w-BN (P63mc) (+1.6% biaxial strain in the (10-10) plane) was studied in PET-OMat-S (machine-learned potential), where its energy difference ΔE with respect to the unstrained lattice equals 8.923 meV/atom and its mean in-plane stress σ∥ (positive = tensile) equals 14.52 GPa. ZrLi2TeO6 (R3, No. 146) (+0.8% biaxial strain in the (0001) plane) was studied in GGA-PBE, where its energy difference ΔE with respect to the unstrained lattice equals 0.762 meV/atom and its mean in-plane stress σ∥ (positive = tensile) equals 1.695 GPa. Mg3CuO4 (Pm-3m) (+1% biaxial strain in the (001) plane) was studied in PET-OMat-S (machine-learned potential), where its energy difference ΔE with respect to the unstrained lattice equals 1.575 meV/atom and its mean in-plane stress σ∥ (positive = tensile) equals 2.550 GPa. NbTaLi2O6 (Amm2, No. 38) (+3% biaxial strain in the (100) plane) was studied in GGA-PBE, where its energy difference ΔE with respect to the unstrained lattice equals 7.363 meV/atom and its mean in-plane stress σ∥ (positive = tensile) equals 2.850 GPa. Within SevenNet-0 (machine-learned potential), Fe2Mn (Fmmm, No. 69) (+3% shear strain between [001] and [100]) (remark: doubtful: it relaxed to a cell whose proportions differ from the given one's by over 8%) is found to have an energy difference ΔE with respect to the unstrained lattice of 3.451 meV/atom and a shear stress component of 3.325 GPa. A sheet of WSeTe (+3% biaxial strain in its plane) was studied in r2SCAN meta-GGA, where its energy difference ΔE with respect to the unstrained lattice equals 23.67 meV/atom and its mean in-plane 2D stress (positive = tensile) equals 3.510 N/m. Within GGA-PBE, NiPt2Ti3Ge3 (I-4m2, No. 119) (+3.6% biaxial strain in the (001) plane, other dimensions held) is found to have an energy difference ΔE with respect to the unstrained lattice of 37.41 meV/atom and a mean in-plane stress σ∥ (positive = tensile) of 9.652 GPa. Within MEAM (force field), MnFe2Ni9 (P4/mmm) (+1% biaxial strain in the (001) plane) is found to have an energy difference ΔE with respect to the unstrained lattice of 1.780 meV/atom and a mean in-plane stress σ∥ (positive = tensile) of 2.498 GPa.